Relaxed structures from a DFT study of one Mn atom on free-standing pristine monolayer 1H-WSe2, at 2% biaxial tension

They can include metastable forms and reference structures, such as a clean host or a free molecule. Learned potentials proposed many of the starting structures, and made any amorphous part.

A slab (MnSe54W27, net moment 1 μB), relaxed in r2SCAN+rVV10:
82
Lattice="15.1432 8.743 0 -15.1432 8.743 0 0 0 17" pbc="T T F"
Se -6.736 3.889 6.001
Se -3.377 3.891 6.003
Se 3.374 3.891 6.003
Se 6.734 3.889 6
Se -8.422 6.804 6
Se -5.054 6.802 6.001
Se -1.689 6.795 6.007
Se 1.687 6.795 6.007
Se 5.052 6.802 6
Se 8.42 6.804 6
Se -10.099 9.722 6.007
Se -6.732 9.716 5.994
Se -3.367 9.713 5.994
Se -0.001 9.706 6
Se 3.365 9.713 5.994
Se 6.73 9.716 5.994
Se 10.096 9.722 6.007
Se -5.047 12.628 5.994
Se -1.683 12.623 6.001
Se 1.681 12.623 6.001
Se 5.045 12.628 5.994
Se -3.359 15.541 6.007
Se -0.001 15.531 6.004
Se 3.357 15.541 6.008
Se -1.677 0.975 6.057
Se 1.675 0.975 6.058
Se -0.001 3.878 6.057
W -5.056 4.861 7.647
W 5.054 4.861 7.646
W 8.418 4.859 7.638
W -10.101 7.774 7.647
W -6.736 7.776 7.638
W -3.372 7.778 7.641
W -0.001 7.767 7.646
W 3.369 7.778 7.641
W 6.734 7.776 7.638
W 10.099 7.774 7.646
W -8.406 10.687 7.641
W -5.049 10.686 7.635
W -1.686 10.679 7.638
W 1.683 10.679 7.638
W 5.047 10.686 7.636
W 8.404 10.687 7.641
W -3.369 13.592 7.641
W -0.001 13.592 7.647
W 3.367 13.592 7.641
W 6.723 13.602 7.638
W -0.001 1.943 7.71
W -3.395 1.973 7.659
W 3.392 1.973 7.659
W -1.724 4.866 7.659
W 1.722 4.866 7.658
W -1.671 16.475 7.659
W 1.669 16.475 7.659
Se -3.396 3.903 9.309
Se 3.394 3.903 9.309
Se -0.001 3.958 9.304
Se -8.415 6.8 9.28
Se -5.058 6.81 9.282
Se -1.696 6.818 9.289
Se 1.694 6.818 9.288
Se 5.056 6.81 9.281
Se 8.413 6.8 9.28
Se -13.4 9.679 9.305
Se -10.075 9.716 9.289
Se -6.727 9.716 9.281
Se -3.37 9.717 9.281
Se -0.001 9.713 9.28
Se 3.368 9.718 9.281
Se 6.724 9.716 9.281
Se 10.073 9.716 9.289
Se 13.397 9.678 9.305
Se -8.401 12.632 9.281
Se -5.05 12.624 9.281
Se -1.688 12.616 9.282
Se 1.685 12.616 9.282
Se 5.048 12.624 9.281
Se 8.399 12.632 9.282
Se -3.376 15.523 9.289
Se -0.001 15.508 9.309
Se 3.373 15.523 9.289
Mn -0.003 1.943 11.006

A slab (MnSe54W27, net moment 5 μB), relaxed in r2SCAN+rVV10:
82
Lattice="15.1432 8.743 0 -15.1432 8.743 0 0 0 17" pbc="T T F"
Se -3.374 3.891 5.941
Se 3.373 3.889 5.941
Se 6.737 3.89 5.939
Se -8.42 6.805 5.941
Se -5.053 6.801 5.936
Se -1.686 6.793 5.94
Se 1.683 6.793 5.942
Se 5.05 6.802 5.936
Se 8.417 6.804 5.941
Se -10.089 9.721 5.94
Se -6.728 9.717 5.936
Se -3.366 9.71 5.935
Se -0.002 9.706 5.938
Se 3.363 9.71 5.936
Se 6.726 9.717 5.935
Se 10.087 9.719 5.943
Se -5.042 12.631 5.941
Se -1.683 12.62 5.943
Se 1.682 12.62 5.94
Se 5.04 12.63 5.94
Se 8.405 12.632 5.938
Se 1.688 0.976 5.975
Se -0.002 3.881 5.953
Se -11.784 6.802 5.954
Se 11.781 6.803 5.95
Se 13.454 9.716 5.972
Se -0.003 15.537 5.972
W -3.394 1.961 7.585
W -0.004 1.957 7.604
W 3.398 1.962 7.587
W -5.057 4.862 7.58
W -1.69 4.857 7.586
W 1.689 4.853 7.587
W 5.054 4.864 7.581
W 8.417 4.861 7.58
W -10.095 7.781 7.587
W -6.732 7.774 7.577
W -3.368 7.769 7.577
W -0.003 7.765 7.579
W 3.367 7.769 7.577
W 6.73 7.775 7.577
W 10.095 7.775 7.587
W 13.444 7.763 7.604
W -8.405 10.69 7.581
W -5.045 10.685 7.578
W -1.686 10.675 7.58
W 1.681 10.677 7.58
W 5.044 10.685 7.577
W 8.402 10.69 7.58
W -3.362 13.599 7.587
W 0.001 13.565 7.586
W 3.36 13.594 7.586
W 6.723 13.602 7.579
W 1.691 16.506 7.604
Se 1.707 0.987 9.231
Se -6.74 3.89 9.22
Se -3.382 3.903 9.227
Se -0.002 3.905 9.234
Se 3.382 3.902 9.229
Se 6.738 3.891 9.22
Se -11.763 6.79 9.233
Se -8.411 6.802 9.22
Se -5.054 6.805 9.219
Se -1.688 6.802 9.221
Se 1.685 6.802 9.219
Se 5.051 6.806 9.22
Se 8.409 6.802 9.221
Se 11.761 6.791 9.238
Se -10.073 9.721 9.229
Se -6.724 9.715 9.219
Se -3.368 9.708 9.22
Se -0.002 9.704 9.22
Se 3.366 9.708 9.218
Se 6.723 9.716 9.22
Se 10.072 9.721 9.225
Se 13.434 9.728 9.234
Se -5.049 12.625 9.22
Se -1.689 12.606 9.226
Se 1.688 12.606 9.228
Se 5.046 12.624 9.221
Se -0.003 15.514 9.233
Mn 0.001 0 11.065

A slab (MnSe54W27, net moment 1 μB), relaxed in r2SCAN+rVV10:
82
Lattice="15.1432 8.743 0 -15.1432 8.743 0 0 0 17" pbc="T T F"
Se -6.748 3.904 6.577
Se -3.393 3.934 6.605
Se -8.412 6.811 6.623
Se -5.051 6.84 6.589
Se -1.691 6.814 6.611
Se 1.656 6.775 6.625
Se 5.015 6.767 6.591
Se 8.367 6.779 6.579
Se 11.709 6.773 6.583
Se -6.738 9.738 6.613
Se -0.018 9.73 6.633
Se 3.349 9.695 6.592
Se 6.702 9.7 6.571
Se 10.056 9.724 6.594
Se -3.36 9.752 6.623
Se -8.436 12.611 6.619
Se -5.03 12.645 6.648
Se 5.04 12.622 6.625
Se -1.741 1.073 6.669
Se 3.327 3.833 6.66
Se -0.018 3.875 6.659
Se -10.131 9.699 6.678
Se 1.682 12.648 6.708
Se -1.635 12.688 6.713
Se 3.385 15.512 6.697
Se -13.52 9.614 6.9
Se -0.019 15.611 7.041
W -8.398 4.849 8.249
W -5.081 4.899 8.23
W -6.715 7.793 8.248
W -3.372 7.795 8.249
W 3.355 7.755 8.241
W 6.698 7.757 8.223
W 10.02 7.758 8.235
W 5.044 10.652 8.236
W 8.369 10.696 8.216
W -3.455 2.016 8.262
W 5.027 4.848 8.262
W -1.705 4.891 8.274
W 1.658 4.852 8.297
W 8.385 4.862 8.253
W -10.052 7.742 8.32
W -0.017 7.776 8.262
W 13.155 7.949 8.319
W 1.704 10.642 8.272
W -8.412 10.681 8.278
W -5.056 10.691 8.268
W -1.695 10.701 8.296
W -3.372 13.635 8.316
W 3.427 13.57 8.338
W -0.112 2.046 8.419
W -11.759 10.688 8.356
W 0.049 13.51 8.447
W 1.928 16.363 8.576
Mn -0.125 17.194 9.751
Se 3.37 3.922 9.946
Se 6.719 3.891 9.905
Se -3.437 3.965 9.896
Se -8.334 6.78 9.912
Se -5.05 6.824 9.889
Se -1.706 6.833 9.907
Se 1.675 6.817 9.904
Se 5.035 6.797 9.886
Se 8.353 6.8 9.888
Se -6.724 9.719 9.912
Se -3.384 9.716 9.915
Se -0.004 9.701 9.916
Se 3.388 9.668 9.897
Se 6.717 9.693 9.869
Se 9.998 9.723 9.869
Se -5.082 12.634 9.91
Se 5.12 12.557 9.915
Se 8.411 12.625 9.878
Se -0.042 3.994 9.989
Se 11.644 6.823 9.961
Se -10.044 9.707 9.958
Se 1.793 12.482 9.98
Se -1.725 12.6 9.991
Se 1.786 1.057 10.121
Se -1.939 1.172 10.093
Se -11.518 6.676 10.099
Se 0.408 15.109 10.429

A slab (MnSe54W27, net moment 1 μB), relaxed in r2SCAN+rVV10:
82
Lattice="15.1432 8.743 0 -15.1432 8.743 0 0 0 17" pbc="T T F"
Se -0.001 4.082 6.757
Se -11.609 6.702 6.757
Se 11.607 6.702 6.757
Se -1.704 0.983 6.9
Se 1.701 0.983 6.9
Se -6.704 3.87 6.859
Se -3.356 3.905 6.858
Se 3.354 3.905 6.858
Se 6.702 3.87 6.86
Se -8.357 6.777 6.855
Se -5.031 6.803 6.851
Se 5.029 6.803 6.851
Se 8.355 6.777 6.855
Se -1.693 6.861 6.855
Se 1.69 6.861 6.855
Se -10.085 9.696 6.858
Se -6.738 9.697 6.851
Se -3.378 9.729 6.851
Se -0.001 9.746 6.859
Se 3.376 9.729 6.851
Se 6.736 9.697 6.851
Se 10.083 9.696 6.858
Se -5.097 12.591 6.855
Se -1.705 12.628 6.858
Se 1.703 12.628 6.858
Se 5.095 12.59 6.855
Se -0.001 15.52 6.9
Mn -0.001 0 8.49
W -3.407 1.966 8.5
W 3.405 1.966 8.5
W -0.001 2.337 8.499
W -8.377 4.836 8.501
W 8.375 4.836 8.501
W -5.029 4.868 8.501
W -1.668 4.926 8.5
W 1.665 4.926 8.5
W 5.027 4.868 8.501
W -13.121 7.575 8.499
W 13.118 7.575 8.499
W -10.045 7.723 8.5
W 10.043 7.723 8.5
W -6.702 7.763 8.501
W -3.374 7.801 8.501
W -0.001 7.814 8.501
W 3.372 7.801 8.501
W 6.7 7.763 8.501
W -8.415 10.663 8.501
W -5.071 10.664 8.501
W -1.703 10.698 8.5
W 1.701 10.698 8.5
W 5.069 10.664 8.501
W 8.412 10.663 8.501
W -3.434 13.58 8.5
W -0.001 13.553 8.499
W 3.432 13.58 8.5
Se -1.701 0.982 10.094
Se 1.699 0.981 10.095
Se -6.704 3.87 10.142
Se -3.356 3.904 10.142
Se 3.354 3.904 10.142
Se 6.702 3.87 10.142
Se -8.357 6.777 10.146
Se 8.355 6.777 10.146
Se -1.692 6.861 10.146
Se 1.69 6.861 10.146
Se -10.086 9.696 10.142
Se -0.001 9.746 10.142
Se 10.084 9.696 10.142
Se -5.097 12.591 10.146
Se -1.705 12.629 10.142
Se 1.703 12.629 10.142
Se 5.095 12.591 10.146
Se -0.001 15.523 10.094
Se -0.001 4.08 10.243
Se -11.611 6.703 10.243
Se 11.609 6.703 10.243
Se -5.031 6.803 10.151
Se 5.029 6.803 10.151
Se -6.738 9.697 10.151
Se -3.377 9.729 10.151
Se 3.375 9.729 10.151
Se 6.736 9.697 10.151

A slab (MnSe54W27, net moment 5 μB), relaxed in r2SCAN+rVV10:
82
Lattice="15.1432 8.743 0 -15.1432 8.743 0 0 0 17" pbc="T T F"
Se -0.005 4.061 6.758
Se -8.366 6.773 6.843
Se -5.035 6.795 6.836
Se 5.025 6.796 6.836
Se 8.356 6.773 6.843
Se -1.695 6.851 6.843
Se 1.685 6.851 6.843
Se -6.744 9.693 6.836
Se -3.38 9.724 6.836
Se -0.005 9.741 6.847
Se 3.37 9.724 6.836
Se 6.734 9.693 6.836
Se -8.446 12.607 6.847
Se -5.097 12.589 6.843
Se 5.087 12.589 6.843
Se 8.436 12.607 6.847
Se -3.526 15.448 6.758
Se 3.516 15.448 6.757
Se -3.357 3.892 6.854
Se 3.347 3.892 6.854
Se -13.463 9.71 6.943
Se -10.097 9.692 6.854
Se 10.088 9.692 6.854
Se 13.454 9.71 6.944
Se -1.704 12.629 6.854
Se 1.694 12.629 6.854
Se -0.005 15.535 6.943
W -0.005 2.329 8.516
W -5.033 4.863 8.489
W -1.671 4.92 8.495
W 1.661 4.92 8.495
W 5.024 4.863 8.489
W -10.05 7.718 8.495
W 10.04 7.718 8.495
W -6.706 7.758 8.486
W -3.378 7.795 8.486
W -0.005 7.808 8.488
W 3.368 7.796 8.486
W 6.696 7.758 8.486
W -11.742 10.705 8.505
W -8.418 10.659 8.489
W -5.074 10.659 8.486
W -1.707 10.692 8.489
W 1.697 10.692 8.489
W 5.064 10.659 8.486
W 8.408 10.658 8.489
W 11.731 10.704 8.506
W -0.005 13.547 8.505
W -6.771 13.574 8.488
W -3.437 13.575 8.495
W 3.427 13.575 8.495
W 6.762 13.574 8.488
W -2.026 16.313 8.516
W 2.017 16.313 8.516
Mn -0.005 17.481 8.665
Se -3.364 3.907 10.138
Se 3.354 3.907 10.138
Se -8.357 6.771 10.134
Se -5.035 6.799 10.136
Se 5.025 6.799 10.136
Se 8.347 6.771 10.134
Se -1.698 6.859 10.134
Se 1.688 6.859 10.134
Se -13.425 9.733 10.141
Se -10.081 9.69 10.138
Se -6.74 9.692 10.136
Se -3.383 9.722 10.136
Se -0.005 9.739 10.13
Se 3.373 9.722 10.136
Se 6.73 9.691 10.136
Se 10.071 9.69 10.138
Se 13.414 9.732 10.141
Se -8.444 12.609 10.13
Se -5.104 12.582 10.134
Se -1.714 12.616 10.138
Se 1.704 12.616 10.137
Se 5.094 12.583 10.134
Se 8.434 12.608 10.13
Se -0.004 15.491 10.141
Se -0.005 4.088 10.242
Se -3.55 15.434 10.242
Se 3.54 15.434 10.242

A slab (MnSe54W27, net moment 1 μB), relaxed in r2SCAN+rVV10:
82
Lattice="15.1432 8.743 0 -15.1432 8.743 0 0 0 17" pbc="T T F"
Se -1.648 1.173 6.836
Se 0.021 4.039 6.794
Se -3.344 4.08 6.768
Se 8.218 6.643 6.759
Se -6.758 9.676 6.843
Se 3.405 9.698 6.845
Se -1.682 12.603 6.846
Se 3.519 15.43 6.782
Se 3.34 3.844 6.854
Se -8.363 6.744 6.855
Se -5.045 6.828 6.854
Se 1.696 6.832 6.853
Se 4.999 6.755 6.855
Se -1.664 6.885 6.851
Se -10.117 9.648 6.852
Se 10.223 9.603 6.927
Se -13.49 9.65 6.921
Se -3.374 9.726 6.859
Se 0.029 9.739 6.859
Se 6.783 9.656 6.859
Se -8.487 12.535 6.853
Se -5.116 12.56 6.856
Se 1.74 12.597 6.856
Se 5.119 12.558 6.858
Se 8.469 12.568 6.86
Se -3.513 15.413 6.85
Se 0.092 15.496 6.916
W 0.02 2.224 8.5
W -3.305 2.32 8.5
W 5.003 4.805 8.5
W -5.021 4.888 8.5
W 1.689 4.891 8.5
W -1.664 4.956 8.5
W 9.771 7.448 8.5
W -10.052 7.697 8.5
W 6.691 7.695 8.5
W -6.724 7.759 8.5
W -3.361 7.8 8.5
W 0.023 7.811 8.5
W 3.367 7.774 8.5
W 12.121 8.496 8.5
W -11.779 10.643 8.5
W -8.448 10.607 8.5
W -5.098 10.643 8.5
W 5.099 10.623 8.5
W 8.468 10.622 8.5
W -1.675 10.689 8.5
W 1.742 10.67 8.5
W -6.836 13.522 8.5
W -3.401 13.465 8.5
W 0.019 13.496 8.5
W 6.794 13.542 8.5
W 3.455 13.556 8.5
W 1.943 16.302 8.5
Mn -0.482 17.173 8.5
Se 3.34 3.845 10.146
Se -8.362 6.743 10.145
Se -5.045 6.828 10.145
Se 1.696 6.832 10.147
Se 4.999 6.755 10.145
Se -1.664 6.885 10.149
Se -10.117 9.648 10.148
Se 10.223 9.603 10.073
Se -13.49 9.65 10.08
Se -3.374 9.726 10.14
Se 0.029 9.739 10.141
Se 6.783 9.656 10.141
Se -8.487 12.535 10.147
Se -5.116 12.559 10.144
Se 1.74 12.597 10.143
Se 5.12 12.558 10.141
Se 8.469 12.568 10.14
Se -3.513 15.413 10.15
Se 0.092 15.496 10.085
Se -1.648 1.173 10.164
Se 0.021 4.04 10.206
Se -3.344 4.08 10.232
Se 8.218 6.643 10.241
Se -6.758 9.676 10.157
Se 3.405 9.698 10.154
Se -1.682 12.602 10.154
Se 3.519 15.43 10.218

A slab (MnSe54W27, net moment 3 μB), relaxed in r2SCAN+rVV10:
82
Lattice="15.1432 8.743 0 -15.1432 8.743 0 0 0 17" pbc="T T F"
Se -3.375 3.876 6.001
Se 3.372 3.876 6.001
Se -8.422 6.79 5.995
Se -5.054 6.787 5.996
Se -1.689 6.778 6.005
Se 1.686 6.778 6.005
Se 5.051 6.787 5.996
Se 8.419 6.79 5.995
Se -10.1 9.708 6.004
Se -6.732 9.701 5.989
Se -3.367 9.698 5.989
Se -0.001 9.69 5.995
Se 3.364 9.698 5.989
Se 6.73 9.701 5.989
Se 10.097 9.708 6.004
Se -8.41 12.618 5.996
Se -5.047 12.614 5.989
Se -1.683 12.608 5.996
Se 1.68 12.608 5.996
Se 5.045 12.614 5.989
Se 8.408 12.618 5.996
Se -3.358 15.527 6.003
Se -0.001 15.518 6
Se 3.356 15.527 6.003
Se -0.001 3.862 6.056
Se -13.469 9.704 6.056
Se 13.467 9.704 6.056
W -5.056 4.847 7.642
W 5.053 4.847 7.642
W -10.101 7.759 7.642
W -6.736 7.762 7.633
W -3.372 7.763 7.637
W -0.001 7.752 7.643
W 3.369 7.763 7.637
W 6.734 7.762 7.633
W 10.098 7.759 7.642
W -8.406 10.673 7.636
W -5.049 10.671 7.63
W -1.685 10.664 7.633
W 1.683 10.664 7.633
W 5.046 10.671 7.63
W 8.404 10.673 7.636
W -6.725 13.588 7.633
W -3.369 13.578 7.636
W -0.001 13.577 7.642
W 3.366 13.578 7.636
W 6.723 13.588 7.633
W -0.001 1.928 7.708
W -3.394 1.959 7.656
W 3.392 1.959 7.656
W -1.724 4.851 7.657
W 1.721 4.851 7.657
W -1.671 16.461 7.656
W 1.669 16.461 7.656
Se -3.398 3.889 9.306
Se -0.001 3.941 9.303
Se 3.396 3.889 9.306
Se -8.415 6.786 9.275
Se -5.059 6.796 9.277
Se -1.697 6.804 9.285
Se 1.694 6.804 9.285
Se 5.056 6.796 9.277
Se 8.412 6.786 9.275
Se -13.4 9.664 9.302
Se -10.074 9.701 9.284
Se -6.727 9.702 9.275
Se -3.37 9.703 9.276
Se -0.001 9.699 9.276
Se 3.368 9.703 9.276
Se 6.724 9.702 9.275
Se 10.071 9.701 9.284
Se 13.398 9.664 9.302
Se -8.4 12.617 9.277
Se -5.05 12.609 9.275
Se -1.688 12.601 9.277
Se 1.685 12.601 9.277
Se 5.047 12.609 9.275
Se 8.398 12.617 9.277
Se -3.376 15.508 9.284
Se -0.001 15.492 9.306
Se 3.374 15.508 9.284
Mn -0.001 1.925 11.011
